Calculations on Ga4CO4 (I-4) with HSE06 yield an energy of formation of -1.39 eV/atom.
With r2SCAN, we obtain for AlMo$_{2}$W (P4$_{2}$/mmc) an energy of formation of -0.20 eV/atom.
Calculations on CaInN$_{3}$Sr$_{2}$ (P4/mmm) with SevenNet-l3i5 (machine-learned potential) yield an energy of formation of -0.43 eV/atom.
Calculations on MgWS4 (P2/c) with LDA yield an energy of formation of -0.76 eV/atom.
With LDA, we obtain for N$_{3}$Nb$_{5}$Ta (Cm) (remark: doubtful: it includes the strain energy of another functional's geometry) an energy of formation of -1.22 eV/atom.
With SevenNet-0 (machine-learned potential), we obtain for GeSiTa$_{2}$Ti$_{2}$ (P4mm) an energy of formation of -0.56 eV/atom.
Calculations on Al2CuPtRu2 (C2) with AM05 yield an energy of formation of -0.35 eV/atom.
With PBEsol, we obtain for AlV$_{6}$Zn (Pm$\bar{3}$) an energy of formation of -0.05 eV/atom.
Calculations on AsCdGaS (R3m) with BEEF-vdW yield an energy of formation of -0.51 eV/atom.
With BEEF-vdW, we obtain for La2Ag2SiGa (P3m1) an energy of formation of -0.47 eV/atom.
With PBEsol, we obtain for C$_{6}$MoNbSi$_{4}$ (P3m1) an energy of formation of 0.07 eV/atom.
Calculations on BaIrRhSn$_{2}$ (I$\bar{4}$m2) with r2SCAN yield an energy of formation of -0.57 eV/atom.